Q: What does r2SCAN+rVV10 give for tetragonal Ta4V3Rh (No. 123)?
A: The DOS within ~0.4 eV of EF is 1.064 states/eV per atom.

Task: estimate the DFT (PBEsol) result for Ca8MgZn5 (Amm2).
Answer: DOS within ~0.4 eV of EF 0.676 states/eV per atom and Ca4Mg3–Ca4Zn3 mixing energy (I4/mmm endmembers as reference) -0.762 meV per atom

Task: estimate the r2SCAN meta-GGA result for the Va_Ni^0 defect (site 5 of 5) in tetragonal VNi14Ga (No. 123) (32-atom supercell) (remark: doubtful).
Answer: DOS within ~0.4 eV of EF 0.994 states/eV per atom, spin polarisation of the electronic states near the Fermi level -62.16 %, total magnetization of the cell 12.49 Bohr magnetons and max. atomic spin moment ms 0.958 Bohr magnetons

Q: What does HSE06 hybrid DFT give for Cd substituting for Al (next to 5 Al, 4 Co and 1 Sc) in ScCo4Al8 (Immm) (1 in 16)?
A: The DOS within ~0.4 eV of EF is 0.379 states/eV per atom.

Q: What does DFT-LDA give for the Ru_Fe defect in trigonal FeCo3 (No. 164) (12.5% Ru doping)?
A: The DOS within ~0.4 eV of EF is 1.368 states/eV per atom, the spin polarisation of the electronic states near the Fermi level is -4.93 %, the total magnetization of the cell is 30.71 Bohr magnetons and the max. atomic spin moment ms is 1.498 Bohr magnetons.

Task: estimate the HSE06 hybrid DFT result for the C_i^0 defect in hexagonal Sc3O (No. 182) (24-atom supercell).
Answer: DOS within ~0.4 eV of EF 0.757 states/eV per atom

Task: estimate the DFT (PBEsol) result for the Sc_Hf defect (site 2 of 3) in orthorhombic Hf5Ru6Sn (No. 71) (10% Sc doping).
Answer: DOS within ~0.4 eV of EF 0.207 states/eV per atom

Task: estimate the DFT (PBEsol) result for cubic PtGaSi (No. 216).
Answer: DOS within ~0.4 eV of EF 0.320 states/eV per atom